crystal, symmetry, functional, remark, formation energy [eV/atom]
In₃BN₂P₂, Pm, rSCAN, doubtful: it includes the strain energy of another functional's geometry, -0.12
Mn₂FeMoO₆, R3, optB88-vdW, doubtful: it includes the strain energy of another functional's geometry, -1.79
YAg₂Si₂, I4/mmm, hybrid DFT (HSE06), doubtful: it includes the strain energy of another functional's geometry, -0.43
Al2BiSbTe4, P2/m, PET-OMAD-S (machine-learned potential), -, -0.13